Q: What does r²SCAN give for Cu3Sb (space group Cmcm)?
A: The density is 7.43 g/cm³, the cohesive energy is 3.47 eV per atom and the electronic density of states at the Fermi level N(E_F) is 0.291 per eV per atom.

Task: estimate the r²SCAN+rVV10 result for Ba2BeSiO2N2 (space group C2).
Answer: density 5.48 g/cm³, E_compound − E_competing phases 51 meV/atom and cohesive energy 5.72 eV per atom

Task: estimate the r²SCAN result for Ba4SrH4(CN2)3 (space group Pba2).
Answer: density 4.10 g/cm³, E_compound − E_competing phases 24 meV/atom and cohesive energy 4.76 eV per atom

Task: estimate the r²SCAN result for TlBiS2 (space group Fd-3m).
Answer: density 7.34 g/cm³ and cohesive energy 3.04 eV per atom

Q: What does r²SCAN+rVV10 give for SrTiN2 (space group P4/nmm)?
A: The density is 4.72 g/cm³ and the cohesive energy is 5.79 eV per atom.

Task: estimate the GGA-PBEsol result for Li4Mn3Si2 (space group Pm).
Answer: density 3.35 g/cm³, E_compound − E_competing phases 384 meV/atom and electronic density of states at the Fermi level N(E_F) 0.83 per eV per atom

Task: estimate the r²SCAN result for Zn2AuAlSe4 (space group I-42m).
Answer: density 5.93 g/cm³ and cohesive energy 3.21 eV per atom

Task: estimate the r²SCAN result for Li2Ni2Ga2Ge (space group R3m).
Answer: density 6.43 g/cm³, cohesive energy 3.49 eV per atom and electronic density of states at the Fermi level N(E_F) 0.273 per eV per atom

Q: What does r²SCAN give for Y11ThTa3TcO28 (space group P2)?
A: The density is 6.53 g/cm³ and the E_compound − E_competing phases is 10 meV/atom.

Task: estimate the r²SCAN result for NaBa3CaSiS4 (space group I-4).
Answer: density 3.58 g/cm³, E_compound − E_competing phases 60 meV/atom and cohesive energy 4.48 eV per atom

Task: estimate the r²SCAN result for NaLi4CuAs2 (space group R-3m).
Answer: density 3.05 g/cm³ and cohesive energy 2.75 eV per atom

Experiment gives AlTaO4 (alumotantite, Pbcn) a density of 7.47 g/cm³.
Task: estimate the r²SCAN result for AlTaO4 (space group Cmmm).
Answer: density 7.30 g/cm³, E_compound − E_competing phases 57 meV/atom and cohesive energy 6.95 eV per atom

Q: What does r²SCAN give for Gd8AgGa7O24 (space group P21/m)?
A: The density is 8.10 g/cm³, the E_compound − E_competing phases is 53 meV/atom and the cohesive energy is 5.86 eV per atom.

Q: What does r²SCAN give for Ta8Ni33Te8 (space group P4mm)?
A: The density is 10.17 g/cm³, the E_compound − E_competing phases is 4 meV/atom, the cohesive energy is 5.09 eV per atom and the electronic density of states at the Fermi level N(E_F) is 0.44 per eV per atom.

Experiment gives CdAl2Se4 (I-4) a density of 4.54 g/cm³ (tetragonal, chalcopyrite type, calculated from X-ray cell).
Q: What does r²SCAN+rVV10 give for defect chalcopyrite CdAl2Se4 (space group I-4)?
A: The density is 4.48 g/cm³, the E_compound − E_competing phases is -21 meV/atom and the cohesive energy is 3.76 eV per atom.

Task: estimate the r²SCAN result for TiMnCo (space group Cmcm).
Answer: density 6.61 g/cm³, E_compound − E_competing phases 46 meV/atom, cohesive energy 4.47 eV per atom and electronic density of states at the Fermi level N(E_F) 0.63 per eV per atom

Q: What does r²SCAN give for NiCr3Ru4(BO3)8 (space group R-3)?
A: The density is 5.08 g/cm³, the cohesive energy is 6.01 eV per atom and the electronic density of states at the Fermi level N(E_F) is 0.321 per eV per atom.

Task: estimate the GGA-PBEsol result for MoCr3Ge4 (space group R3).
Answer: density 8.25 g/cm³, E_compound − E_competing phases 113 meV/atom and electronic density of states at the Fermi level N(E_F) 0.80 per eV per atom

Task: estimate the r²SCAN result for K8Zn4Ge4O15(O2) (space group P21).
Answer: density 3.78 g/cm³, E_compound − E_competing phases 33 meV/atom and cohesive energy 4.11 eV per atom

Task: estimate the r²SCAN result for Th5Be4Ga2Si5 (space group P-6m2).
Answer: density 7.70 g/cm³, E_compound − E_competing phases 42 meV/atom, cohesive energy 5.23 eV per atom and electronic density of states at the Fermi level N(E_F) 0.21 per eV per atom

Q: What does GGA-PBEsol give for Pt4Ge2SiB (space group P21)?
A: The density is 13.48 g/cm³, the E_compound − E_competing phases is 87 meV/atom and the electronic density of states at the Fermi level N(E_F) is 0.22 per eV per atom.

Q: What does r²SCAN give for Ca7Mg2Te4Se5 (space group P-3m1)?
A: The density is 4.14 g/cm³, the E_compound − E_competing phases is 33 meV/atom and the cohesive energy is 4.14 eV per atom.

Q: What does r²SCAN give for RbGaH3 (space group P-1)?
A: The density is 2.91 g/cm³, the E_compound − E_competing phases is 11 meV/atom and the cohesive energy is 2.39 eV per atom.

Q: What does r²SCAN+rVV10 give for Na2Sr2HgPo2Te (space group R-3m)?
A: The density is 6.04 g/cm³, the E_compound − E_competing phases is 60 meV/atom and the cohesive energy is 3.03 eV per atom.

Q: What does r²SCAN give for BeZnAl2As2Te2 (space group P-421m)?
A: The density is 4.58 g/cm³, the E_compound − E_competing phases is 40 meV/atom and the cohesive energy is 3.37 eV per atom.

Task: estimate the r²SCAN result for AgCu3O4 (space group P-6m2).
Answer: density 6.73 g/cm³, E_compound − E_competing phases 63 meV/atom and cohesive energy 3.82 eV per atom

Q: What does r²SCAN give for LiSc3S4 (space group R-3m)?
A: The density is 3.15 g/cm³, the E_compound − E_competing phases is 24 meV/atom, the cohesive energy is 5.24 eV per atom and the electronic density of states at the Fermi level N(E_F) is 0.39 per eV per atom.

Q: What does r²SCAN give for LuNiSn (space group Pnma)?
A: The density is 10.16 g/cm³, the E_compound − E_competing phases is -47 meV/atom, the cohesive energy is 4.74 eV per atom and the electronic density of states at the Fermi level N(E_F) is 0.45 per eV per atom.

Task: estimate the r²SCAN+rVV10 result for B2TeF6 (space group C2).
Answer: density 3.15 g/cm³ and cohesive energy 4.94 eV per atom

Q: What does r²SCAN+U give for KNaBaCu4O8 (space group Pmmn)?
A: The density is 4.16 g/cm³ and the E_compound − E_competing phases is 32 meV/atom.

Q: What does r²SCAN+rVV10 give for OsRe2I9 (space group P21/m)?
A: The density is 6.51 g/cm³, the E_compound − E_competing phases is 59 meV/atom and the cohesive energy is 3.13 eV per atom.

Q: What does r²SCAN give for Na2IrN (space group Immm)?
A: The density is 5.91 g/cm³, the E_compound − E_competing phases is -154 meV/atom, the cohesive energy is 3.74 eV per atom and the electronic density of states at the Fermi level N(E_F) is 0.18 per eV per atom.